First-principles data

DFT-r2SCAN gives Sb$_{2}$AsTeSe (space group C2/m) (remark: doubtful: it includes the strain energy of another functional's geometry) a ΔE$_{mix}$ vs. C2/m Sb$_{2}$AsTe$_{2}$ and C2/m Sb$_{2}$AsSe$_{2}$ of 15.27 meV/atom.
MACE-MPA-0 (machine-learned potential) gives ordered Sb$_{2}$AsTe$_{0.5}$Se$_{1.5}$ (space group Cm) (remark: doubtful: it includes the strain energy of another functional's geometry) a ΔE$_{mix}$ vs. C2/m Sb$_{2}$AsTe$_{2}$ and C2/m Sb$_{2}$AsSe$_{2}$ of 5.339 meV/atom.